Computed values

T-phase (P42/nmc) HfO$_2$ (100) film with 8 layers of metal ions and vacuum on both sides, Miller indices refer to a 3.6 × 3.6 × 5.2 Å cell, 2 O per 37 Å² cell on each surface replaced by 2 F each; r²SCAN+rVV10 (remark: not checked against measurements; it may have no barrier to the lower form; only metastable); change from the bulk in the spacing between cation layers 1 and 2 (counted from the surface, mean of both faces): -5.0 %; change from the bulk in the spacing between cation layers 2 and 3 (counted from the surface, mean of both faces): 1.6 %; change from the bulk in the spacing between cation layers 3 and 4 (counted from the surface, mean of both faces): -1.2 %; change from the bulk in the spacing between cation layers 4 and 5 (counted from the surface, mean of both faces): 1.3 %
T-phase (P42/nmc) ZrO$_2$ (101) film with 5 layers of metal ions and vacuum on both sides, indexing cell: 3.6 × 3.6 × 5.2 Å, adsorbate: O (as peroxide), coverage per face: 4 O per 45 Å² cell; r²SCAN+rVV10 (remark: not checked against measurements); change from the bulk in the spacing between cation layers 1 and 2 (counted from the face with the higher vacuum level): 3.6 %; change from the bulk in the spacing between cation layers 2 and 3 (counted from the face with the higher vacuum level): 0.6 %; change from the bulk in the spacing between cation layers 3 and 4 (counted from the face with the higher vacuum level): 1.5 %; change from the bulk in the spacing between cation layers 4 and 5 (counted from the face with the higher vacuum level): 5.8 %